Simulation summary

BaMgIn2 (R-3m, no. 166) by r²SCAN → colour CIELAB (L*) 77, colour CIELAB (a*) 4, colour CIELAB (b*) -7, colour CIELAB (C*) 8
Sc2IrPt3Si4 (P-4m2, no. 115) by r²SCAN → colour CIELAB (L*) 74, colour CIELAB (a*) -1, colour CIELAB (b*) 0.00, colour CIELAB (C*) 1
SrZn2InSn (I4mm, no. 107) by r²SCAN → colour CIELAB (L*) 80, colour CIELAB (a*) -1, colour CIELAB (b*) -2, colour CIELAB (C*) 2
ordered Zr0.5Ti0.5Pt3 (P4/mmm, no. 123) by r²SCAN → colour CIELAB (L*) 82, colour CIELAB (a*) -2, colour CIELAB (b*) 1, colour CIELAB (C*) 2
CaMgAu4Sn2 (R-3m, no. 166) by r²SCAN → colour CIELAB (L*) 86, colour CIELAB (a*) 1, colour CIELAB (b*) 5, colour CIELAB (C*) 5
Sc2Pt9Zn (P4/mmm, no. 123) by r²SCAN → colour CIELAB (L*) 81, colour CIELAB (a*) -2, colour CIELAB (b*) -6, colour CIELAB (C*) 7
CaRuGa5 (P4/mmm) by r²SCAN → colour CIELAB (L*) 81, colour CIELAB (a*) 3, colour CIELAB (b*) 0.00, colour CIELAB (C*) 3
Zr3N2 (P-3m1, no. 164) by r²SCAN → colour CIELAB (L*) 82, colour CIELAB (a*) -7, colour CIELAB (b*) 8, colour CIELAB (C*) 11
FeRuIrSi (F-43m, no. 216) by r²SCAN → colour CIELAB (L*) 78, colour CIELAB (a*) -2, colour CIELAB (b*) 0.00, colour CIELAB (C*) 2
Sc3PdPt2Ga3 (P-62m, no. 189) by r²SCAN → colour CIELAB (L*) 80, colour CIELAB (a*) -3, colour CIELAB (b*) 8, colour CIELAB (C*) 9
Ba2PdPt2 (Immm, no. 71) by r²SCAN → colour CIELAB (L*) 71, colour CIELAB (a*) -1, colour CIELAB (b*) 1, colour CIELAB (C*) 1
CoAl3 (C2/m, no. 12) by r²SCAN → colour CIELAB (L*) 76, colour CIELAB (a*) 1, colour CIELAB (b*) -2, colour CIELAB (C*) 3
Ca8As5S (I-4, no. 82) by r²SCAN+rVV10 → colour CIELAB (L*) 59, colour CIELAB (a*) -3, colour CIELAB (b*) -12, colour CIELAB (C*) 13
SrAg4P2 (R-3m, no. 166) by r²SCAN → colour CIELAB (L*) 74, colour CIELAB (a*) 0.00, colour CIELAB (b*) 4, colour CIELAB (C*) 4
Cu2Au4ZnIn (R-3m, no. 166) by r²SCAN → colour CIELAB (L*) 83, colour CIELAB (a*) 16, colour CIELAB (b*) 9, colour CIELAB (C*) 18
Ti2PdC (Cmcm, no. 63) by r²SCAN → colour CIELAB (L*) 76, colour CIELAB (a*) 3, colour CIELAB (b*) 2, colour CIELAB (C*) 3
Nb3As2 (P4/m, no. 83) by r²SCAN → colour CIELAB (L*) 77, colour CIELAB (a*) 0.00, colour CIELAB (b*) 4, colour CIELAB (C*) 4
Zr8Sb (I4/mmm) by r²SCAN → colour CIELAB (L*) 80, colour CIELAB (a*) 1, colour CIELAB (b*) 3, colour CIELAB (C*) 3
LaRhPtGe2 (P4/nmm) by r²SCAN → colour CIELAB (L*) 75, colour CIELAB (a*) 2, colour CIELAB (b*) 1, colour CIELAB (C*) 2
Y5BiP4 (R-3m) by r²SCAN → colour CIELAB (L*) 66, colour CIELAB (a*) 0.00, colour CIELAB (b*) 0.00, colour CIELAB (C*) 0.00
La2NiIr3Sb4 (P-4m2, no. 115) by r²SCAN → colour CIELAB (L*) 70, colour CIELAB (a*) -1, colour CIELAB (b*) 2, colour CIELAB (C*) 2
Ba2Pd3Au (R-3m, no. 166) by r²SCAN → colour CIELAB (L*) 75, colour CIELAB (a*) -1, colour CIELAB (b*) -1, colour CIELAB (C*) 1
ScTa5C6 (C2/m, no. 12) by r²SCAN → colour CIELAB (L*) 67, colour CIELAB (a*) 13, colour CIELAB (b*) 15, colour CIELAB (C*) 19
SrMg2Ge (P4/nmm) by r²SCAN → colour CIELAB (L*) 77, colour CIELAB (a*) -7, colour CIELAB (b*) -4, colour CIELAB (C*) 8
Sc3N2S (P-3m1, no. 164) by r²SCAN → colour CIELAB (L*) 48, colour CIELAB (a*) 14, colour CIELAB (b*) -4, colour CIELAB (C*) 15
Ta2NbRu3 (Pmma, no. 51) by r²SCAN → colour CIELAB (L*) 80, colour CIELAB (a*) 0.00, colour CIELAB (b*) -1, colour CIELAB (C*) 1
ZrCuSi2 (I4/mmm, no. 139) by r²SCAN → colour CIELAB (L*) 77, colour CIELAB (a*) 1, colour CIELAB (b*) -1, colour CIELAB (C*) 2
NbMo (P4/nmm) by r²SCAN → colour CIELAB (L*) 82, colour CIELAB (a*) 1, colour CIELAB (b*) -1, colour CIELAB (C*) 2
Sr2RhGa2 (C2/m, no. 12) by r²SCAN → colour CIELAB (L*) 79, colour CIELAB (a*) 0.00, colour CIELAB (b*) 4, colour CIELAB (C*) 4
MgCuAu2 (P4/mmm, no. 123) by r²SCAN → colour CIELAB (L*) 84, colour CIELAB (a*) 5, colour CIELAB (b*) 0.00, colour CIELAB (C*) 5
MgZrAl2 (P4/mmm, no. 123) by r²SCAN → colour CIELAB (L*) 79, colour CIELAB (a*) -2, colour CIELAB (b*) 5, colour CIELAB (C*) 5
Ba2AgZn2 (Amm2, no. 38) by r²SCAN → colour CIELAB (L*) 82, colour CIELAB (a*) -3, colour CIELAB (b*) -1, colour CIELAB (C*) 3